Q: What does r²SCAN shifted to the HSE06 gap give for Ca3SbN [Pm-3m]?
A: The absorption coefficient at 589 nm from direct transitions is 5.2 per μm and the limiting efficiency of a 0.5-micrometre-thick solar cell based on the direct absorption spectrum is 31.7 %.

Task: estimate the r²SCAN shifted to the HSE06 gap result for half-Heusler ScPdSb.
Answer: absorption coefficient at 589 nm from direct transitions 32 per μm and limiting efficiency of a 0.5-micrometre-thick solar cell based on the direct absorption spectrum 5.8 %

Task: estimate the r²SCAN+U shifted to the HSE06 gap result for Ni2Sc2O7 [Fd-3m].
Answer: absorption coefficient at 589 nm from direct transitions 3.2 per μm and limiting efficiency of a 0.5-micrometre-thick solar cell based on the direct absorption spectrum 22.2 %

Task: estimate the r²SCAN+U shifted to the HSE06 gap result for cubic Tl2CdVF6 [Fm-3m].
Answer: absorption coefficient at 589 nm from direct transitions 0.15 per μm and limiting efficiency of a 0.5-micrometre-thick solar cell based on the direct absorption spectrum 6.1 %

Task: estimate the r²SCAN+rVV10 shifted to the HSE06 gap result for Fr2TaBr6 [Fm-3m].
Answer: absorption coefficient at 589 nm from direct transitions 0.00 per μm and limiting efficiency of a 0.5-micrometre-thick solar cell based on the direct absorption spectrum 9.9 %

Task: estimate the r²SCAN shifted to the HSE06 gap result for cubic ordered Mg0.25Cd0.75O [P-43m].
Answer: absorption coefficient at 589 nm from direct transitions 7.4 per μm and limiting efficiency of a 0.5-micrometre-thick solar cell based on the direct absorption spectrum 25.9 %

Task: estimate the r²SCAN+rVV10 shifted to the HSE06 gap result for cubic KUS3 [Pm-3m].
Answer: absorption coefficient at 589 nm from direct transitions 29 per μm and limiting efficiency of a 0.5-micrometre-thick solar cell based on the direct absorption spectrum 30.4 %

Q: What does r²SCAN shifted to the HSE06 gap+SOC give for cubic ordered Mg0.25Cd0.75Te [P-43m]?
A: The absorption coefficient at 589 nm from direct transitions is 3.1 per μm and the limiting efficiency of a 0.5-micrometre-thick solar cell based on the direct absorption spectrum is 25.5 %.

Q: What does r²SCAN+rVV10 shifted to the HSE06 gap give for Fr2RbInI6 [Fm-3m]?
A: The absorption coefficient at 589 nm from direct transitions is 0.00 per μm and the limiting efficiency of a 0.5-micrometre-thick solar cell based on the direct absorption spectrum is 5.4 %.

Q: What does r²SCAN shifted to the HSE06 gap give for La17Al4Si9N33 [F-43m]?
A: The absorption coefficient at 589 nm from direct transitions is 0.00 per μm and the limiting efficiency of a 0.5-micrometre-thick solar cell based on the direct absorption spectrum is 5.4 %.

Task: estimate the r²SCAN+rVV10 shifted to the HSE06 gap result for cubic potassium hexabromotellurate.
Answer: absorption coefficient at 589 nm from direct transitions 0.00 per μm and limiting efficiency of a 0.5-micrometre-thick solar cell based on the direct absorption spectrum 6.9 %

Task: estimate the r²SCAN shifted to the HSE06 gap result for spinel tricobalt tetraselenide [Fd-3m].
Answer: absorption coefficient at 589 nm from direct transitions 110 per μm and limiting efficiency of a 0.5-micrometre-thick solar cell based on the direct absorption spectrum 15.6 %